| Compound | Symmetry | System | Functional | Final number of carbon vacancies (V_C) | Final number of silicon vacancies (V_Si) | Final N$_{int}$ + N$_{off}$-site + N$_{antisite}$ | Number of atoms that replaced another atom of the same element | Final displacement of the primary knock-on atom [Å] |
|---|---|---|---|---|---|---|---|---|
| SiC | P63mc | recoiling Si atom, 4H polytype, on one of the polytype's inequivalent sites, bonded to 4 C, 192-atom cell at 0 K, kicked along [1 -0.61 -0.39 0.7], 33° from pointing at a bonded neighbour, on a line that passes 0.7 Å from the Si atom 3.0 Å ahead, one trajectory after a recoil of 88.7 eV | r²SCAN molecular dynamics | 1 | 0.00 | 3 | 0.00 | 0.0 |